Calculated properties

r²SCAN-D4//ωB97X-D3(BJ) gives the reactant complex of the gas-phase reaction Mo(N(CH3)2)4 + C6H5OH → Mo(OC6H5)(N(CH3)2)3 + HN(CH3)2 (singlet; second reactant: a molecular model of a phenolic hydroxyl; surface modeled: an oxidised carbon mask, or a resist) (remark: not checked against measurements) a ΔH(298 K) relative to separated reactants of -34.9 kJ mol⁻¹.

PW6B95-D3(BJ)//ωB97X-D3(BJ) predicts that the post-reaction complex of the gas-phase protolysis RuCl2(CO)3 + HI → RuClI(CO)3 + HCl (singlet) (remark: not checked against measurements) has a ΔH(298 K) relative to separated reactants of -96.9 kJ mol⁻¹.

r²SCAN-D4//ωB97X-D3(BJ) gives the reactant-side complex (gas-phase protolysis, Al(C2H5)F2 + HF → AlF3 + C2H6) (singlet) (remark: not checked against measurements) a ΔH(298 K) relative to separated reactants of -59.0 kJ mol⁻¹.

PBE0-D3(BJ)//ωB97X-D3(BJ) predicts that the product complex of the gas-phase protolysis AlCl2F + HF → AlClF2 + HCl (singlet) (remark: not checked against measurements) has a ΔH(298 K) relative to separated reactants of -64.7 kJ mol⁻¹.

PBE0-D3(BJ)//ωB97X-D3(BJ) gives the InClF2···TiCl3F product complex formed by gas-phase ligand exchange between InF3 and TiCl4 (singlet) (remark: not checked against measurements) a ΔH(298 K) relative to separated reactants of -207.1 kJ mol⁻¹.

PBE0-D3(BJ)//ωB97X-D3(BJ) gives the reactant complex of the gas-phase insertion ReCl5 + SiCl2 → Re(SiCl3)Cl4 (triplet) (remark: not checked against measurements; strong spin-orbit coupling is left out) a ΔH(298 K) relative to separated reactants of -55.1 kJ mol⁻¹.

PBE0-D3(BJ)//ωB97X-D3(BJ) predicts that the reactant complex (RC) for the ligand-exchange reaction Nb(CH3)2Cl3 + Al(CH3)3 → Nb(CH3)3Cl2 + Al(CH3)2Cl in the gas phase (singlet) (remark: not checked against measurements) has a ΔH(298 K) relative to separated reactants of -33.0 kJ mol⁻¹.

ωB97M-V//ωB97X-D3(BJ) predicts that the product complex of the gas-phase protolysis ScCp3 + CH3OH → Sc(CH3O)Cp2 + CpH (singlet) (remark: not checked against measurements) has a ΔH(298 K) relative to separated reactants of -82.9 kJ mol⁻¹.

r²SCAN-D4//ωB97X-D3(BJ) predicts that the reactant complex of the gas-phase ligand exchange SiH3N(CH3)2 + Ga(CH3)3 → SiH2(CH3)(N(CH3)2) + GaH(CH3)2 (singlet) (remark: not checked against measurements) has a ΔH(298 K) relative to separated reactants of -68.8 kJ mol⁻¹.

r²SCAN-D4//ωB97X-D3(BJ) predicts that the gas-phase complex formed between SnCl4 and CH3CH(CH3)OH before protolysis releases HCl and leaves Sn(CH3CH(CH3)O)Cl3 (singlet) (remark: not checked against measurements) has a ΔH(298 K) relative to separated reactants of -45.4 kJ mol⁻¹.

ωB97M-V//ωB97X-D3(BJ) gives the reactant complex (RC) for the ligand-exchange reaction NbH3Cl2 + AlH3 → NbH4Cl + AlH2Cl in the gas phase (singlet) (remark: not checked against measurements) a ΔH(298 K) relative to separated reactants of -132.3 kJ mol⁻¹.

PW6B95-D3(BJ)//ωB97X-D3(BJ) predicts that the reactant complex (RC) for the ligand-exchange reaction Si(CH3)(OCH3)3 + Al(CH3)3 → Si(CH3)2(OCH3)2 + Al(CH3O)(CH3)2 in the gas phase (singlet) (remark: not checked against measurements) has a ΔH(298 K) relative to separated reactants of -81.9 kJ mol⁻¹.

PBE0-D3(BJ)//ωB97X-D3(BJ) predicts that an intermediate of the gas-phase ligand exchange Ir(cod)Cp + AlH3 → IrH(cod) + AlH2Cp (singlet, with both the old and the new bonds; cod: 1,5-cyclooctadiene) (remark: not checked against measurements) has a ΔH(298 K) relative to separated reactants of -83.0 kJ mol⁻¹.

PBE0-D3(BJ)//ωB97X-D3(BJ) gives the reactant adduct of the vapor-phase abstraction step Ta(CH3)3Cl2 + Br → Ta(CH2)(CH3)2Cl2 + HBr (doublet) (remark: not checked against measurements) a ΔH(298 K) relative to separated reactants of -9.4 kJ mol⁻¹.

r²SCAN-D4//ωB97X-D3(BJ) gives an intermediate of the gas-phase protolysis W(NH2)3Cl3 + NH3 → W(NH2)4Cl2 + HCl (singlet, whose only reacting bonds are the old H-N and the new W-N) (remark: not checked against measurements) a ΔH(298 K) relative to separated reactants of -32.1 kJ mol⁻¹.

ωB97M-V//ωB97X-D3(BJ) gives the reactant-complex minimum on the gas-phase potential energy surface for the oxidative addition IrH(PF3)3 + HI → IrH2I(PF3)3 (singlet) (remark: not checked against measurements) a ΔH(298 K) relative to separated reactants of -53.4 kJ mol⁻¹.

r²SCAN-D4//ωB97X-D3(BJ) gives the product complex formed when Sc(N(CH3)2)3 is protonolyzed by HI in the gas phase to Sc(N(CH3)2)2I and HN(CH3)2 (singlet) (remark: not checked against measurements) a ΔH(298 K) relative to separated reactants of -256.8 kJ mol⁻¹.

PBE0-D3(BJ)//ωB97X-D3(BJ) predicts that the reactant complex of the gas-phase abstraction Al(CH3CH(CH3)O)(CH3)2 + O → Al(CH3CH(CH2)O)(CH3)2 + OH (triplet) (remark: not checked against measurements) has a ΔH(298 K) relative to separated reactants of -152.7 kJ mol⁻¹.

r²SCAN-D4//ωB97X-D3(BJ) gives an intermediate of the gas-phase insertion ScBr3 + SiF2 → Sc(SiBrF2)Br2 (singlet, with both the old and the new bonds) (remark: not checked against measurements) a ΔH(298 K) relative to separated reactants of -103.5 kJ mol⁻¹.

r²SCAN-D4//ωB97X-D3(BJ) gives the reactant complex of the gas-phase ligand exchange Ni(acac)2 + AlI3 → Ni(acac)I + Al(acac)I2 (triplet; acac: acetylacetonate) (remark: not checked against measurements; a ground state's spin is unsure) a ΔH(298 K) relative to separated reactants of -118.0 kJ mol⁻¹.

PW6B95-D3(BJ)//ωB97X-D3(BJ) predicts that the product complex of the gas-phase protolysis RhCp(CO)2 + CH3CH2OH → Rh(CH3CH2O)(CO)2 + CpH (singlet) (remark: not checked against measurements) has a ΔH(298 K) relative to separated reactants of 80.6 kJ mol⁻¹.

ωB97M-V//ωB97X-D3(BJ) predicts that the reactant complex of the gas-phase ligand exchange InF3 + Si(CH3)3(N(CH3)2) → In(N(CH3)2)F2 + SiF(CH3)3 (singlet) (remark: not checked against measurements) has a ΔH(298 K) relative to separated reactants of -165.5 kJ mol⁻¹.

PW6B95-D3(BJ)//ωB97X-D3(BJ) gives the reactant complex of the gas-phase ligand exchange Zr(C2H5)F3 + Zn(C2H5)2 → Zr(C2H5)2F2 + Zn(C2H5)F (singlet) (remark: not checked against measurements) a ΔH(298 K) relative to separated reactants of -22.8 kJ mol⁻¹.

ωB97M-V//ωB97X-D3(BJ) predicts that an intermediate of the gas-phase oxidative addition Ir(EtCp)(CO) + SiH2Cl2 → IrH(SiHCl2)(EtCp)(CO) (triplet, with both the old and the new bonds) (remark: not checked against measurements; strong spin-orbit coupling is left out) has a ΔH(298 K) relative to separated reactants of -17.1 kJ mol⁻¹.